Simulation summary

| Crystal | Case | Theory | Remark | ΔE_max of the proposed path (covered − clean surface, gas-phase reference) [eV] |
|---|---|---|---|---|
| AlCl₃* dissociation to AlCl₂* and Cl* on the Al/Co-terminated CoAl(110) surface with 17.6 preadsorbed Co atoms per nm² | 0.91 nm² surface supercell | RPBE//rev-vdW-DF2 | may include the slab's own magnetism; no saddle was found on the path; the clean surface's value is doubtful; further bonds break past the saddle | -0.18 |
| reaction IrCp(CO)2* → Ir(CO)2* + (Cp)* on Ir(111) precovered with 5.6 NH per nm² | 1.61 nm² surface supercell | optB88-vdW//rev-vdW-DF2 | the same calculation in rev-vdW-DF2 missed its lab check on clean surfaces' barriers; the layer has a lower arrangement that the search missed; the barrier may be too high, as the path starts above the reactants' lowest state; counts from the reactant's rearranged layer; the top may be too high, as its layer is in a higher form than the reactant's; the search may have missed a lower arrangement of the layer; no saddle was found on the path; it binds differently on the clean surface | 3.13 |